hexagonal BaOHI(21-30) surface (P6_3mc, hexagonal)
functional: r2SCAN+rVV10
surface energy: 0.4 J/m²

cubic HfCa6S8(311) surface (Fm-3m, cubic)
functional: DFT (r2SCAN)
surface energy: 0.9 J/m²

rhombohedral Al6Ti7(01-12) surface (R-3m, rhombohedral)
functional: DFT (r2SCAN)
surface energy: 1.8 J/m²

Hg4SeS3 (P3221), (01-11) surface
functional: r2SCAN+rVV10
surface energy: 0.4 J/m²